| crystal | symmetry | method | E$_{form}$ [eV per atom] |
|---|---|---|---|
| ThUC$_2$ | I4$_1$/amd | r2SCAN | -0.32 |
| calcium hexafluorotitanate (CaTiF$_6$) | Fm$\bar{3}$m | PBE | -3.65 |
| YHS | P63/mmc | HSEsol | -1.79 |
| MgSO$_3$·5H$_2$O | Cm | r²SCAN+rVV10 | -1.31 |